DFT results

orthorhombic ScY2AlN4 (Cmmm) was studied in PBEsol, where its isotropic aggregate V_S equals 4.849 km/s and its elastic Debye temperature θ_D equals 690.4 K.
Within PBEsol, tetragonal TiTaAl2 (P4/mmm) is found to have a ⟨ρλ⟩ (orientational average) of 9.825 10⁻¹⁶ Ω m², a basal-plane resistivity scaling figure of merit (ρ_0λ) of 9.687 10⁻¹⁶ Ω m², a ρλ along the c-axis of 10.12 10⁻¹⁶ Ω m², a VRH Poisson's ratio of 0.280, a polycrystalline longitudinal elastic wave velocity v_l of 5.732 km/s and an isotropic aggregate V_S of 3.170 km/s.
Within LDA, tetragonal ordered Mg0.5Hg0.5S (P-4m2) is found to have a mean atomic volume of 23 Å3/atom.
Within PW91+SOC, ScGaN2 (P-4m2) is found to have a theoretical lowest direct band-gap energy E_dir of 2.653 eV.
Within PBEsol, matlockite-type BaFCl (at 1.5 GPa) is found to have a dilatation ΔV/V of -2.873 %.
trigonal Pb2CdS3 (P-3m1) was studied in LDA, where its elastic Debye temperature θ_D equals 229.9 K.
hexagonal CaScGeH (P-6m2) was studied in PET-OMAD-S (machine-learned potential) (remark: without LO-TO splitting), where its top zone-centre optical mode equals 1108 1/cm.
Within PBEsol, rhombohedral ZrSiC2 (R3m) (at 5 GPa) is found to have a frequency of the lowest Γ-point optical mode (negative values denote imaginary frequencies) of 121.5 1/cm.